At the binary-encounter-Bethe (BEB) theory on Hartree-Fock orbitals with an ωB97M-V threshold level, gaseous VO(OiPr) (name: isopropoxooxovanadium) (remark: not checked against measurements; its ionization threshold is unsure) shows a total electron-impact ionization cross section at 10 eV of 0.123 Å² and a total electron-impact ionization cross section at 12 eV of 0.383 Å².
According to binary-encounter-Bethe (BEB) theory on G0W0 levels//ωB97X-D3(BJ), gaseous SiCl2(OEt) (name: dichloro(ethoxo)silicon) (remark: not checked against measurements) has a total electron-impact ionization cross section at 10 eV of 0.118 Å², a total electron-impact ionization cross section at 12 eV of 0.358 Å², a total electron-impact ionization cross section at 15 eV of 2.06 Å², a total electron-impact ionization cross section at 20 eV of 5.92 Å², a total electron-impact ionization cross section at 30 eV of 11.5 Å² and a total electron-impact ionization cross section at 50 eV of 16.0 Å².